| formula | space group | system | method | result |
|---|---|---|---|---|
| Mo6 Nb1 | R-3 | (10-10) surface plane, 10.2 Å thick film | HSE12s | WF 4.3 eV |
| Ag2 Al1 As1 S4 | P1 | point defect V_S× (site 2 of 4), 32 atoms per supercell, pure elements as reference | r²SCAN | defect formation energy 1.7 eV |
| As1 Cr1 Pd1 | P-62m | - | r²SCAN+SOC | D(E) averaged from about 0.4 eV below to about 0.4 eV above E_F 0.244 states/eV per atom; maximum local spin moment 3.340 μ_B; magnitude of the largest atomic orbital magnetic moment 0.013 μ_B |
| Li8PtO6 | R-3 | N substituting for O, 4.17% N | rMS-RPBEl | net spin magnetic moment per cell 1 μ_B; maximum local spin moment 0.471 μ_B |
| Cd3 Mg2 Se3 Te2 | R3m | (11-20) surface plane, 6.6 Å thick film | GGA-PBEsol | E_surf 0.4 J m⁻² |
| Al4 Co1 Ni1 Pt4 Ti2 | Cm | - | EAM (force field) | Voigt–Reuss–Hill shear modulus 49.51 GPa; isotropic Young's modulus in the Voigt–Reuss–Hill (VRH) scheme 134.6 GPa; maximum zone-centre vibrational frequency of the computational cell 326.1 cm^-1; mixing energy relative to TiCoPt2Al2 and TiNiPt2Al2 in the Amm2 structure 0.008 meV atom⁻¹; ν (Hill average) 0.359; longitudinal sound velocity v_l (polycrystalline) 4.697 km/s |
| Ba1 Rh6 Si4 | P-6m2 | point defect Ge_Si (9-fold site), substitution level 1/12 | GGA-PBEsol | D(E) averaged from about 0.4 eV below to about 0.4 eV above E_F 0.371 states/eV per atom |
| Al2 Cu3 Ti1 | P63/mmc | point defect Si_Al, substitution level 1/12 | SevenNet-0 (machine-learned potential) | energy of substitution 0.0 eV |